Calculated properties

crystal	space group	system	observed	method	remark	net magnetic moment [μB per atom]
ScMnSi	Pnma	-	-	DFT (PBEsol)	-	0.43
orthorhombic Fe₁₃In₂Ga	#38	-	-	r2SCAN meta-GGA	-	2.15
tetragonal NiBiO₄	#109	-	-	DFT (PBEsol)	-	0.14
CoNi2Cu2	P-3m1	-	-	HSE06 hybrid DFT	doubtful: the cells may be in different spin or electronic states, so their differences needn't come from the stated change	0.69
orthorhombic AgSnCrSe₃	#63	(010) facet, film 21.5 angstroms in thickness	-	HSE06 hybrid DFT	-	0.50
hexagonal IrCo	#187	-	-	HSE06 hybrid DFT	-	1.40
monoclinic TiNb₂Co₄Ag	#12	-	-	r2SCAN meta-GGA	-	0.40
VPtSe4	C2/m	sheet, 2 layers	-	rVV10	-	0.16
trigonal RhCo₂Ni	#156	(112̄0) facet, film 5.1 angstroms in thickness	-	DFT (PBEsol)	-	1.33
monoclinic FeNiSe₄	#12	atomically thin sheet, layer count 1	-	HSEsol	-	0.29
monoclinic Ni₅Ge	#12	(100) facet, film 11.0 angstroms in thickness	-	r2SCAN meta-GGA	-	0.35
cubic MnAu₂Zn	#225	(110) facet, film 8.9 angstroms in thickness	-	r2SCAN+rVV10	-	1.13
monoclinic Pt₂Ni₈Ga	#12	(110) facet, film 3.5 angstroms in thickness	-	HISS	-	0.75
trigonal Mn₂AlO₆	#162	(101̄0) facet, film 16.3 angstroms in thickness	-	HSE06 hybrid DFT	-	0.56
Mn₄FePtNi₄	-	slab model of the (110) surface, slab thickness of about 9 Å, indexed in the ordered cell, Mn atoms nearest the surface replaced with Cr	-	HISS	-	2.35
monoclinic Mg₂MnCl₆	#12	-	-	HISS	-	0.56
La3Fe2Sb3O14	R-3m	-	-	DFT (PBEsol)	-	0.36
orthorhombic Fe₃Al₂	#43	(100) facet, film 8.6 angstroms in thickness	-	HISS	doubtful: the cells may differ in a second way, such as a distortion that only some of them made, so their differences needn't come from the stated change	1.62
MnAsSe	P21/c	(001) surface, 8.0 Å film	-	HSE06 hybrid DFT	-	0.93
orthorhombic FeGeOS	#19	(010) facet, film 3.6 angstroms in thickness	-	HISS	-	0.50
rhombohedral Eu₂PBr	#166	-	-	HSE06 hybrid DFT	-	3.50
Rh₄Ni₅	-	slab model of the (100) surface, around 8 Å thick, {110} surface in the parent cubic setting, substitutional Fe on the outermost Ni sites	-	HSE06 hybrid DFT	-	1.33
monoclinic Mg₃CoF₈	#12	-	-	r2SCAN meta-GGA	-	0.25
Fe4Pt3Pd2	C2/m	-	-	r2SCAN+SOC	-	1.62
tetragonal Zr₂TiGa₂	#127	(100) facet, film 7.0 angstroms in thickness	-	DFT (PBEsol)	-	0.39
cubic Mn₅Ge₃	#229	-	Mn5Ge3 (Mn5Si3 type, P63/mcm): saturation moment per atom 1.56 μB	optB86b-vdW+SOC	-	0.62
monoclinic Fe₂Pd₆Ag	#12	(100) facet, film 8.1 angstroms in thickness	-	DFT-LDA	-	0.87
orthorhombic Ag₂CrGaF₈	#65	(010) facet, film 3.8 angstroms in thickness	-	r2SCAN meta-GGA	-	0.25
MgNi₅	-	slab model of the (010) surface, with a thickness of about 11 Å	-	DFT (PBEsol)	-	0.40
Co₂Ge	-	slab model of the (100) surface, with a thickness of about 7 Å	-	HSE06 hybrid DFT	-	1.11
tetragonal TaCo₄Al₃	#139	-	-	r2SCAN meta-GGA	-	0.28
Ti3In2	-	(10-11) film, about 8 Å thick ({411} on the underlying cubic axes), with Tl for the outermost In	-	MGGAC	-	0.66